r²SCAN run on tetragonal Co-Ga-Al compound CoGa4Al (I4/mcm) finished: ΔE_f = -0.14 eV per atom
strained cells' stresses (r2SCAN+rVV10) run on tetragonal Zr-Ni-In-Bi compound Zr2Ni2InBi (I-42d), temperature: 900, bands: hse06, carriers: electrons, doping: 19 finished: AMSET input longitudinal modulus = 222 GPa
r2SCAN+rVV10 run on rhombohedral KTmSe2 (potassium thulium selenide) (R-3m) finished: B_0 = 44 GPa
r²SCAN run on cubic KLiTlFeF6 (F-43m) finished: modulus of elasticity in shear = 23 GPa, elastic modulus (E) = 61 GPa
r2SCAN+U run on monoclinic V4Mo2O15 (vanadium molybdenum oxide) (C2/m) finished: V/N = 13.1 A^3/atom
r2SCAN+rVV10 run on Ca2YS3 (P-3m1) finished: V/N = 22.0 A^3/atom
r²SCAN run on rhombohedral In7As5S3 (R3m) finished: B_0 = 46 GPa
HSE run on monoclinic NaSr2Zr2TaN6 (C2/m) finished: calculated bandgap = 1.55 eV
r2SCAN, Reuss's bound at 300 K run on cubic Ta4Os2C (tantalum osmium carbide) (Fd-3m) finished: bulk modulus (Reuss bound) at 300 K calculated with r²SCAN = 285.5 GPa
HSE run on wurtzite cadmium(II) oxide finished: calculated smallest direct gap = 1.11 eV [lab value: CdO (Fm-3m): smallest direct gap = 2.2 eV]
r²SCAN run on CuBS2 (I-42d) finished: ΔE_f = -0.45 eV per atom
r²SCAN run on monoclinic lanthanum tantalate finished: mass per unit volume = 7.78 g cm⁻³, energy above the lowest-energy combination of other phases = -54 meV atom⁻¹, cohesive energy E_c = 7.40 eV per atom
HSE run on orthorhombic SiAsS (Pnma) finished: calculated bandgap = 1.42 eV
HSE run on CuAuAl2Te4 (I-4) finished: calculated smallest direct gap = 1.74 eV
r2SCAN+rVV10 run on Zr10Ir9AuGe2Sb8 (Cm), (010) surface finished: ionisation energy = 4.21 eV
r2SCAN+U run on rhombohedral copper scandium oxide, temperature: 300 finished: lattice thermal conductivity along the most conductive direction at 300 K (BTE, r2SCAN+U) = 32.29 W/m·K, κ_l,avg (300 K, isotopically pure, BTE, r²SCAN+U) = 25.01 W/m·K, four-phonon contribution to the total scattering rate of heat-carrying phonons at 300 K (BTE, r2SCAN+U) = 18.3 %, MFP above which phonons contribute half of κ_L at 300 K from the Boltzmann transport equation with r²SCAN+U = 64.3 nm, κ_L along a at 300 K (BTE, r2SCAN+U) = 20.63 W/m·K, lattice thermal conductivity along the b axis at 300 K (BTE, r2SCAN+U) = 20.63 W/m·K
anisotropic Eliashberg theory in r2SCAN run on TiMo2C2 (R-3m), spin-orbit: if heavy finished: r2SCAN superconducting critical temperature from the anisotropic Eliashberg equations with any spin–orbit coupling (SOC) correction applied = 13.4 K
r²SCAN run on Os7Ga12Al12 (Pm-3), (111) surface (remark: may be polar) finished: surface energy per unit area = 1.51 J m⁻²
r2SCAN, from the optical spectrum run on orthorhombic Ba-Ag compound Ba2Ag7 (Cmcm) finished: plasma frequency of the Drude term = 3.29 eV
r²SCAN run on monoclinic Pd-Au-Cd compound Pd3Au2Cd (C2/m) finished: resistivity ρ at 300 K = 3.4 uOhm cm
optB86b-vdW run on rhombohedral Y4N3 (yttrium nitride) (R-3m) finished: V/N = 17.1 A^3/atom
r²SCAN run on tetragonal Ba2SiSb4 (I-42d) finished: V/N = 36.5 A^3/atom
r²SCAN run on (0 0 1)-oriented triclinic BaLaY3Si3O13 surface (P-1) finished: ionisation energy = 5.11 eV
r2SCAN+rVV10 run on (2 1 0)-oriented zinc-blende mercuric selenide surface (remark: perhaps lowered by a distortion) finished: surface energy per unit area = 0.34 J m⁻²